Calculated properties

[PBEsol + defect scattering theory] lanthanum disilicide (I41/amd) (remark: not checked against measurements): ρ_0 per at.% excess La (dilute limit, Si vacancies) = 57.6 μΩ-cm